Simulation summary

Ti9Si2C8 [P-3m1]
functional: DFT-r2SCAN
mass per unit volume: 4.59 g/cm3
energy relative to competing phases: 32 meV atom⁻¹
E_coh: 6.80 eV/atom
density of states at the Fermi level: 0.23 per eV per atom

B18Na3Ti8 [No. 166]
functional: r2SCAN+rVV10
mass per unit volume: 3.70 g/cm3
energy relative to competing phases: 46 meV atom⁻¹
E_coh: 6.29 eV/atom
density of states at the Fermi level: 0.15 per eV per atom

AgHfRbSTe2 [No. 11]
functional: DFT-r2SCAN
mass per unit volume: 6.21 g/cm3
energy relative to competing phases: -1 meV atom⁻¹
E_coh: 4.04 eV/atom

Al6F27RbSi2 [No. 187]
functional: DFT-r2SCAN
mass per unit volume: 2.45 g/cm3
energy relative to competing phases: 35 meV atom⁻¹
E_coh: 5.21 eV/atom

LiRhSiO4 [Pnma]
functional: DFT-r2SCAN
mass per unit volume: 4.89 g/cm3
energy relative to competing phases: 64 meV atom⁻¹
E_coh: 5.37 eV/atom

ordered In0.5Al0.5As [No. 33]
functional: r2SCAN+rVV10
mass per unit volume: 4.81 g/cm3
energy relative to competing phases: 5 meV atom⁻¹
E_coh: 3.61 eV/atom

Al2CS [No. 6]
functional: DFT-r2SCAN
mass per unit volume: 2.67 g/cm3
energy relative to competing phases: 35 meV atom⁻¹
E_coh: 5.13 eV/atom

HgGa2O4 [Fd-3m]
functional: DFT-r2SCAN
mass per unit volume: 8.14 g/cm3
energy relative to competing phases: 44 meV atom⁻¹
E_coh: 4.03 eV/atom